Calculated properties

We ran HISS on Co2AlSi [Fm-3m] (-0.8% biaxial strain in the (110) plane) and found that its softest optical mode frequency at q = 0 (negative if unstable) is 271.5 cm⁻¹.
When orthorhombic Ba3Sn2O7 [Cmmm] is calculated with rigid-ion Morse (force field), the softest optical mode frequency at q = 0 (negative if unstable) is 34.16 cm⁻¹.